DFT results

[harmonic transition-state theory on optB88-vdW//rev-vdW-DF2] reaction Ni(tmeda)Cl2* → Ni(CH3N(CH2)CH2CH2N(CH3)CH3)Cl2* + H* on Al/Ni-terminated NiAl(110), tmeda: tetramethylethylenediamine (remark: the same calculation in rev-vdW-DF2 missed its lab check on barriers; the barrier may be too low, as DFT didn't follow the whole path): log₁₀(k_−1/s⁻¹), reverse step, per site with θ = 1 for each reacting adsorbate, T = 300 °C = -2.1
[harmonic transition-state theory on RPBE//rev-vdW-DF2] step HCOOH* → HCOO* + H* on p-cymene-precovered Ru(10-15) (0.6 p-cymene/nm²), 1.69 nm² cell, cymene: p-cymene (remark: the search may have missed a lower arrangement of the layer): log₁₀(k_−1/s⁻¹), reverse step, per site with θ = 1 for each reacting adsorbate, T = 300 °C = -3.5
[harmonic transition-state theory on r2SCAN+rVV10//rev-vdW-DF2] cleavage of Si3H8* into SiH3SiH2SiH2* and H* on CoSi(100) with Co/Si termination and 1.9 preadsorbed Cp per nm², 1.56 nm² cell (remark: the same calculation in rev-vdW-DF2 missed its lab check on clean surfaces' barriers; an adsorbate has partly split; the slab's lower magnetic state isn't used): log₁₀(k_−1/s⁻¹), reverse step, per site with θ = 1 for each reacting adsorbate, T = 300 °C = 4.7
[harmonic transition-state theory on optB88-vdW//rev-vdW-DF2] the reaction SiH* → H* + Si* on Si-terminated Mo3Si(110) precovered with 8.9 C per nm², 1.35 nm² cell (remark: the same calculation in rev-vdW-DF2 missed its lab check on clean surfaces' barriers; the surface itself rearranges; the layer rearranges into a higher form than its reference, and a lower one may exist; an adsorbed atom has sunk below the surface; an adsorbed state may be short-lived; the barrier may be far too high, as the path may not begin at the reactant's lowest pose; may include a further rebuilding of the surface): log₁₀(k_−1/s⁻¹), reverse step, per site with θ = 1 for each reacting adsorbate, T = 300 °C = 2.5
[harmonic transition-state theory on RPBE//rev-vdW-DF2] the reaction Rh(hfac)* + H* → Rh* + Hhfac* on Rh(100), Hhfac: hexafluoroacetylacetone (enol), hfac: hexafluoroacetylacetonate: log₁₀(k_−1/s⁻¹), reverse step, per site with θ = 1 for each reacting adsorbate, T = 300 °C = 3.7
[harmonic transition-state theory on rev-vdW-DF2] the reaction HCOOH* → HCO* + OH* on Mo(110) precovered with 2.3 acac per nm², 1.75 nm² cell, acac: acetylacetonate (remark: this method missed its lab check on clean surfaces' barriers; the layer rearranges into a higher form than its reference, and a lower one may exist; the layer rearranges into a lower form than its reference; the layer has a lower arrangement that the search missed): log₁₀(k_−1/s⁻¹), reverse step, per site with θ = 1 for each reacting adsorbate, T = 300 °C = -5.5
[harmonic transition-state theory on r2SCAN+rVV10//rev-vdW-DF2] elementary step SiCl3OC(CH3)(CHC(CH3)(O))* → acac* + SiCl3* over the Co/Si-terminated CoSi2(110) slab, acac: acetylacetonate (remark: the same calculation in rev-vdW-DF2 missed its lab check on barriers; only an estimate, as no saddle converged): log₁₀(k_−1/s⁻¹), reverse step, per site with θ = 1 for each reacting adsorbate, T = 300 °C = 2.6, base-10 logarithm of the reactive sticking coefficient at 300 °C = 0.0